Task: estimate the DFT-HSE06 result for the (001) surface of CoNiSi (space group Pnma) (3.5 Å film) (remark: doubtful).
Answer: work function φ 4.09 eV

Task: estimate the optB86b-vdW result for a neutral Rh antisite on the Al site in tetragonal Mg2Rh2Al (space group #127) (40-atom cell, from the pure elements) (remark: doubtful: it includes the strain energy of another functional's geometry).
Answer: defect formation enthalpy ΔH_f 2.37 eV

Q: What does B3PW91 give for monoclinic Ba2Sn3S8 (space group #12)?
A: The computed largest gap near E_F is 2.335 eV and the computed energy of the lowest unoccupied state relative to the highest occupied state is 2.335 eV.

Q: What does TPSS give for the (100) surface of Al3PAs2 (space group Cmc21) (11.9 Å film)?
A: The VBM depth below vacuum is 5.58 eV.

Task: estimate the LAK result for an isolated sheet of CdSn2O2Br2.
Answer: EA 3.11 eV

Task: estimate the DFT-PBEsol result for a neutral missing Rh atom (site 1 of 4) in monoclinic Y3Rh8Ga (space group #8) (36-atom cell, from the pure elements).
Answer: defect formation enthalpy ΔH_f 1.39 eV

Task: estimate the DFT-r2SCAN result for the (11-20) surface plane of trigonal RhPd2In6 (space group #164) (4.5 Å film) (remark: doubtful).
Answer: density of states within about 0.2 eV of the Fermi energy 0.593 states/eV per atom

Task: estimate the HSEsol result for a neutral missing Ni atom (site 5 of 6) in triclinic Pt5Ni6 (space group #1) (33-atom cell).
Answer: density of states within about 0.4 eV of the Fermi energy 0.342 states/eV per atom, spin polarization ratio near the Fermi energy -34.03 %, net magnetic moment of the simulation cell (spin only) 22.83 μB and maximum local spin moment 1.284 μB

Q: What does r2SCAN+rVV10 give for Cu-site Cr in chalcostibite copper antimony disulfide (space group #62) (1 in 8)?
A: The net magnetic moment of the simulation cell (spin only) is 5 μB and the maximum local spin moment is 3.727 μB.

Task: estimate the DFT-r2SCAN result for As-site Sn (site 1 of 3) in monoclinic GaAlBAs3 (space group #8) (1 in 18) (remark: doubtful).
Answer: net magnetic moment of the simulation cell (spin only) 0.333 μB and maximum local spin moment 0.030 μB

Q: What does WC give for the (100) surface plane of tetragonal Ta2NbGa2 (space group #127) (6.8 Å film) (remark: doubtful: it includes the strain energy of another functional's geometry)?
A: The surface energy per unit area is 2.90 J/m².

Q: What does rMS-RPBEl give for a neutral missing Cl atom in rhombohedral CsSbCl6 (cesium hexachloroantimonate(V)) (space group #148) (32-atom cell)?
A: The net magnetic moment of the simulation cell (spin only) is 1.004 μB and the maximum local spin moment is 0.203 μB.